Compound  Space group  Theory  net magnetic moment μ [μB per atom]
monoclinic Zn6GaAlSb4Te5  P2_1  r²SCAN+rVV10  0.0
BaPt  Fm-3m  HSE06  0.0
hexagonal ordered Mg0.6Hg0.1Zn0.3  P6_3mc  r²SCAN  0.0
RbZnP  P63/mmc  r²SCAN+rVV10  0.0
ScMg3Pt4  Pmma  r²SCAN  0.0
orthorhombic Cs2NaInBi2  Ibam  r²SCAN+rVV10  0.0
orthorhombic Sr2HfSe4  Pbam  r²SCAN+rVV10  0.0
monoclinic MnFeSi2  P2_1  r²SCAN  0.8
tetragonal AgIn5Te8  P-42m  r²SCAN+rVV10  0.0
orthorhombic ScAlGe  Cmcm  r²SCAN  0.0
CaGaN  P4/nmm  r²SCAN  0.0
Hg13Cd2As8Cl12  P21/c  r²SCAN+rVV10  0.0
orthorhombic yttrium oxytungstate (Y2WO6)  P2_12_12_1  r²SCAN  0.0
AlPSe4  I-4  r²SCAN  0.0
rhombohedral Sb2TeSe2  R-3m  r²SCAN+rVV10  0.0
trigonal GeNbSbO6  P3  r²SCAN+rVV10  0.0